Computed values

1. triclinic Sc₄Ti₃O₁₂ [P1̄, triclinic]: Boltzmann equation in r2SCAN share of the lattice thermal conductivity that is tunnelling between modes at 300 K by the Boltzmann equation in r2SCAN 36.63 %, ratio of the best direction's lattice thermal conductivity to the worst's at 300 K by the Boltzmann equation in r2SCAN 1.35, lattice thermal conductivity in its worst direction at 300 K by the Boltzmann equation in r2SCAN 2.84 W/(m K), mean width of the phonons, as a share of their frequency, at 300 K by the Boltzmann equation in r2SCAN 3.81 %, mean lattice thermal conductivity in r2SCAN at 300 K 3.3 W/(m K)
2. Be2TeSe [P-4m2]: Boltzmann equation in r2SCAN share of the lattice thermal conductivity that is tunnelling between modes at 300 K by the Boltzmann equation in r2SCAN 0.00 %, ratio of the best direction's lattice thermal conductivity to the worst's at 300 K by the Boltzmann equation in r2SCAN 1.30, lattice thermal conductivity in its worst direction at 300 K by the Boltzmann equation in r2SCAN 36.98 W/(m K), mean width of the phonons, as a share of their frequency, at 300 K by the Boltzmann equation in r2SCAN 0.30 %, mean lattice thermal conductivity in r2SCAN at 300 K 44.5 W/(m K)
3. monoclinic Cs₄ZnSnBi₂Te₂ [C2, monoclinic]: Boltzmann equation in r2SCAN share of the lattice thermal conductivity that is tunnelling between modes at 300 K by the Boltzmann equation in r2SCAN 19.67 %, ratio of the best direction's lattice thermal conductivity to the worst's at 300 K by the Boltzmann equation in r2SCAN 1.97, lattice thermal conductivity in its worst direction at 300 K by the Boltzmann equation in r2SCAN 0.24 W/(m K), mean width of the phonons, as a share of their frequency, at 300 K by the Boltzmann equation in r2SCAN 6.22 %, mean lattice thermal conductivity in r2SCAN at 300 K 0.33 W/(m K)
4. cubic ordered GaAs₀.₇₅P₀.₂₅ [P4̄3m, cubic]: Boltzmann equation in r2SCAN share of the lattice thermal conductivity that is tunnelling between modes at 300 K by the Boltzmann equation in r2SCAN 1.00 %, ratio of the best direction's lattice thermal conductivity to the worst's at 300 K by the Boltzmann equation in r2SCAN 1.00, lattice thermal conductivity in its worst direction at 300 K by the Boltzmann equation in r2SCAN 38.24 W/(m K), mean width of the phonons, as a share of their frequency, at 300 K by the Boltzmann equation in r2SCAN 0.56 %, mean lattice thermal conductivity in r2SCAN at 300 K 38.2 W/(m K)